Computed values

LiCa4B3N6 (space group Im-3m, cubic), silicon-for-boron substitution, 1/6 substitution by HSE => computed widest gap near the Fermi level 1.463 eV, computed gap between filled and empty levels 1.463 eV, net spin moment of the cell 1 μB, largest spin moment on one atom 0.151 μB
Ga2Se2Te (space group I41md, tetragonal), mercury-for-gallium substitution, 1/16 substitution by HISS => computed widest gap near the Fermi level 2.361 eV, net spin moment of the cell 1 μB, largest spin moment on one atom 0.293 μB